First-principles data

At the HSE06 level, silicon-site ruthenium in 3C-SiC (F-43m) (3C polytype, charge +1, spin 1/2, about D2d symmetry, nucleus: Si with 4 C at 1.88 to 1.92 Å, 3.11 Å from the atom with the most spin, mean of 4 alike) (remark: the isotropic part lacks core polarization) shows an eigenvalue of A(²⁹Si) closest to zero of -30.4 MHz, a middle principal silicon-29 HFC value by magnitude of -30.4 MHz and a largest-magnitude principal value of the ²⁹Si hyperfine tensor of -44.0 MHz.
At the binary-encounter-Bethe (BEB) theory on G0W0 levels//ωB97X-D3(BJ) level, gaseous AlH2(NEtMe2) (name: (ethyldimethylamine)dihydridoaluminium) (remark: not checked against measurements) shows a total cross section for ionization by electron impact at 50 eV of 18.1 Å², a total cross section for ionization by electron impact at 70 eV of 18.7 Å², a total cross section for ionization by electron impact at 100 eV of 17.7 Å², a total cross section for ionization by electron impact at 200 eV of 13.6 Å², a total cross section for ionization by electron impact at 500 eV of 7.81 Å² and a total cross section for ionization by electron impact at 1000 eV of 4.69 Å².